Simulation summary

According to MS1, La substituting for Ba (11-fold site) in triclinic Ba2SrIn (space group No. 1) (sublattice concentration 1/16) (remark: doubtful: it includes the strain energy of another functional's geometry) has a substitution energy E_sub of 0.33 eV. According to r2SCAN+D3(BJ)-ATM, Li substituting for Zn (4-fold site) in orthorhombic Zn2VO4 (space group No. 74) (sublattice concentration 1/8) has a substitution energy E_sub of -0.73 eV. At the optPBE-vdW level, a film with its surfaces parallel to the (10-10) planes of Nb6CN2 (slab thickness of about 9 Å, surface indexed in the ordered cell) shows a DOS within ~0.2 eV of E_F of 0.720 states/eV per atom. At the HISS+SOC level, fergusonite lutetium niobate(010) surface (slab thickness = 5.4 Å) shows a calculated minimum vertical band gap of 6.468 eV. At the r2SCAN level, Ba2GaAl4Si3 (space group P-4m2) shows a DOS within ~0.4 eV of E_F of 0.334 states/eV per atom. At the r2SCAN level, a neutral Hf monovacancy (site 3 of 3) in trigonal Hf3W3C4Si2 (space group No. 156) (supercell of 48 atoms) shows a mean radial displacement of the defect's first coordination shell (positive outward) of 0.064 Å. At the r2SCAN level, ThTlTe2Br (space group P21/m) shows a mean atomic volume of 40.4 Å3/atom. According to LDA, La2AgSi3 (space group Fmmm) has a DOS within ~0.4 eV of E_F of 0.397 states/eV per atom. At the r2SCAN level, tetragonal Pd5SnSe (space group No. 123) shows a DOS within ~0.4 eV of E_F of 0.540 states/eV per atom. At the PBEsol level, La substituting for Y in rhombohedral MgYSc2Zn4 (space group No. 166) (x_La = 25%) shows a DOS within ~0.4 eV of E_F of 0.652 states/eV per atom. According to vdW-DF2, monoclinic Ga12Te3Se3S4 (space group No. 10) (remark: doubtful: it includes the strain energy of another functional's geometry) has a formation energy referenced to the R-3m phases of Ga6Se3S2 and Ga6Te3S2 of 6.533 meV per atom. At the r2SCAN+D3(BJ) level, HfTiVS4Te2 (space group Cm) shows a formation energy per atom of -1.23 eV per atom.